Calculated properties

compound	symmetry	case	functional	result	experiment
Ga3InSb4 at −2% strain	-	-	VASP (mBJ)	log10 of the direct electron Auger coefficient Cn -28.44 cm⁶/s; log10 of the direct hole Auger coefficient Cp -26.87 cm⁶/s; height of the lowest X or L valley 0.225 eV	-
Ag10HgSb	C2	(001) surface	PBEsol	surface energy 0.25 J/m²	-
C incorporated in Si(001) at ε = +1.2% under Bi exposure with Δμ(Bi) = −0.35 eV	-	-	r²SCAN	surface energy 0.827 J/m²; mean surface stress -0.753 N/m; distance to a phase boundary 0.48 eV; segregation energy -0.0483 eV	-
ordered Ga0.8Al0.2As	I-4, #82	-	HSE06	calculated least direct gap 1.75 eV	Ga0.8Al0.2As (alloy, F-43m): band gap = 1.76 eV (film, low temperature, -400 mV bias, photocurrent onset)